Computed values

HSE06 predicts that Si-site vanadium neighboring C-site S in 4H-silicon carbide (P6_3mc, No. 186) (4H polytype, charge +2, spin 1/2, on the quasi-cubic site of C and the quasi-cubic site of Si, about Cs symmetry, nucleus: C with 3 Si at 1.86 to 1.87 Å and 1 V at 1.95 Å, 1.95 Å from the atom with the most spin, mean of 2 alike) has an isotropic ¹³C hyperfine coupling a of -14.0 MHz, an axial ¹³C hyperfine coupling b (A∥ = a + 2b) of 3.20 MHz, a net spin on the atom (in its Voronoi cell) of 0.005 electrons, a net s spin on the atom (in its PAW sphere) of -0.002 electrons and a net p spin on the atom (in its PAW sphere) of -0.005 electrons.

DD-PBE0 on HSE06 geometries predicts that the B-Al pair (B_C–Al_C) in cubic diamond (carbon) (charge +1, spin 1/2, about Cs symmetry, nucleus: C with 3 C at 1.50 Å and 1 Al at 1.84 Å, with the most spin) (remark: probably depends on the cell's size) has an isotropic ¹³C hyperfine coupling a of 25.5 MHz, an axial ¹³C hyperfine coupling b (A∥ = a + 2b) of 26.6 MHz and a net spin on the atom (in its Voronoi cell) of 0.213 electrons.